Simulation summary

tetragonal Hf2V2GeSi (P4mm, tetragonal), neutral native vanadium interstitial, simulation box of 24 atoms; PBE; electronic density of states near the Fermi level (within about 0.4 eV): 0.567 states/eV per atom
In3Al2P5 (Imm2); PBE; mass density: 3.828 g/cm3; average nearest-neighbor distance: 2.450 Å; a: 4.077 Å; unit-cell parameter b: 20.44 Å; lattice parameter c: 5.760 Å; P–neighbour distance averaged over the 4 closest atoms: 2.501 Å
(010)-oriented monoclinic Zn2CdHg3Te6 surface (Cm, monoclinic), t_film = 13.4 Å; PBEsol; ionization energy: 5.1 eV
(11-20)-oriented trigonal Y3C2Br surface (P-3m1, trigonal), t_film = 3.6 Å; PBE (remark: doubtful: it includes the strain energy of another functional's geometry); surface formation energy: 1.1 J m⁻²
(100)-oriented tetragonal SnGeO4 surface (P-421m, tetragonal), t_film = 9.2 Å; r²SCAN; ionization energy: 8.4 eV
(110)-oriented InSb surface, t_film = 9.4 Å; PBE+D3; conduction band minimum below the vacuum level: 3.9 eV; vs experiment: electron affinity 4.59 eV (single crystal, (110) face, photoelectric threshold minus gap)
trigonal HfSSe (P3m1, trigonal), 2D form, 1 layer thick; HSE06@PBE; computed bandgap energy: 1.5 eV
(11-20)-oriented trigonal Na3Li3Sb2 surface (P3m1, trigonal), t_film = 7.6 Å; PBE; average nearest-neighbor distance: 2.928 Å; distance between the top and bottom atomic planes of the slab: 7.156 Å; min. internuclear distance: 2.758 Å
tetragonal In2PAs (P-4m2, tetragonal); r²SCAN; mean atomic volume: 27 Å^3/atom
tetragonal TiRuO4 (P-421m, tetragonal); MACE-MPA-0 (machine-learned potential); K0: 210 GPa
SnSi3 (P2/m); SevenNet-l3i5 (machine-learned potential); mean atomic volume: 24 Å^3/atom
(11-20)-oriented trigonal Ge3C surface (P3m1, trigonal), t_film = 3.6 Å; LDA; surface formation energy: 0.6 J m⁻²
ZrSiC2 (P63mc), Ta substituting for Zr, 1 in 8; PBE (remark: doubtful); M_tot per cell: 0.162 μ_B; maximum local spin moment: 0.023 μ_B
monoclinic W2AlGaB2 (C2, monoclinic), Pb_Al, 1 out of 5; r²SCAN+SOC; electronic density of states near the Fermi level (within about 0.4 eV): 0.214 states/eV per atom
(010)-oriented orthorhombic ZrTiGe2 surface (Amm2, orthorhombic), t_film = 7.7 Å; PBE; work function Φ: 3.7 eV
monoclinic TaMoSe4 (Cm, monoclinic), 2D form, 1 layer thick; MS2; work function Φ: 5.6 eV
trigonal SnSi5Ge6 (P3m1, trigonal), V_Ge⁰ (site 1 of 6), simulation box of 36 atoms; PBE (remark: doubtful); M_tot per cell: 0.466 μ_B; maximum local spin moment: 0.194 μ_B
(110)-oriented orthorhombic TiWSi4 surface (F222, orthorhombic), t_film = 8.1 Å; PBEsol; surface formation energy: 2.6 J m⁻²
trigonal SrPb2F6 (P-3m1, trigonal); PBEsol; mass density: 6.800 g/cm3; average nearest-neighbor distance: 2.516 Å; a: 4.140 Å; Pb–neighbour distance averaged over the 8 closest atoms: 2.547 Å
(100)-oriented cubic GeTe surface (Fm-3m, cubic), t_film = 6.0 Å; PBEsol (remark: doubtful: the cells may differ in a second way, such as a distortion that only some of them made, so their differences needn't come from the stated change); surface formation energy: 0.2 J m⁻²
rhombohedral Hf8C5 (R-3m, rhombohedral); r²SCAN; electronic density of states near the Fermi level (within about 0.4 eV): 0.371 states/eV per atom
Hf7ZrCN7 (P1), neutral N vacancy (site 1 of 7), 32-atom cell, from the pure elements; PET-OMat-S (machine-learned potential); formation energy E_f: 3.3 eV
(010)-oriented rhombohedral CdCrTe2 surface (R3m, rhombohedral), t_film = 8.9 Å; PBE; electronic density of states near the Fermi level (within about 0.2 eV): 0.265 states/eV per atom; spin polarization around the Fermi energy: 67.30 %; maximum local spin moment: 4.177 μ_B
(010)-oriented orthorhombic Ta2WMo2 surface (Fmmm, orthorhombic), t_film = 6.9 Å; r²SCAN; work function Φ: 4.8 eV
willemite-II Si3N4 (I-43d, cubic), V_Si⁰, simulation box of 28 atoms; PBEsol; computed maximum bandgap in the neighbourhood of the Fermi energy: 3.386 eV; computed E_LUMO − E_HOMO: 0.000 eV; vs experiment: undoped Si3N4 (amorphous): band gap 5.0 eV (stoichiometric)
In2Al3As2Sb3 (Cm), neutral Al-on-In antisite (next to 1 As and 3 Sb), 30-atom cell; r²SCAN; average outward displacement of the defect's nearest neighbors: -0.131 Å; greatest distance moved by any host atom: 0.134 Å
orthorhombic W3MoSe4Te4 (Pmm2, orthorhombic), As_Te (next to 1 Mo and 2 W), 1 out of 8; SevenNet-0 (machine-learned potential) (remark: doubtful: it includes the strain energy of another functional's geometry); ΔE_sub: 0.4 eV
CoVP2 (P63/mmc), (11-20) surface, 4.9 Å film; PBE; work function Φ: 4.9 eV
(010)-oriented orthorhombic TiPdSi2 surface (Pmn21, orthorhombic), t_film = 17.2 Å; PBEsol; electronic density of states near the Fermi level (within about 0.2 eV): 0.511 states/eV per atom
Pb4SnSe5 (R-3m), (11-20) surface, 8.7 Å film; LDA (remark: doubtful: it includes the strain energy of another functional's geometry); surface formation energy: 0.4 J m⁻²
monoclinic Bi2Sb2Se3Te3 (Cm, monoclinic), O_i⁰, relative to the pure elements, supercell of 30 atoms; r²SCAN+D3(BJ) (remark: doubtful: it includes the strain energy of another functional's geometry); formation energy E_f: -0.7 eV
orthorhombic Ag3Sb (Pmmn, orthorhombic), Pb_Ag (site 1 of 2), 4.17% Pb doping; revPBE; electronic density of states near the Fermi level (within about 0.4 eV): 0.246 states/eV per atom